[r²SCAN] SrCoMnThO6 (space group P-1): density = 7.55 g/cm³, energy above competing phases = 48 meV/atom, cohesive energy = 6.04 eV/atom
[r²SCAN+U] H2MnO5P2 (space group C2): density = 2.10 g/cm³, energy above competing phases = 46 meV/atom
[r²SCAN] BBeGd (space group P6_3/mmc): density = 6.72 g/cm³, cohesive energy = 4.85 eV/atom, states at Fermi level = 0.50 per eV per atom
[GGA-PBE] Sc3PbB (space group Pm-3m): density = 5.70 g/cm³, energy above competing phases = -21 meV/atom, cohesive energy = 4.84 eV/atom, states at Fermi level = 0.28 per eV per atom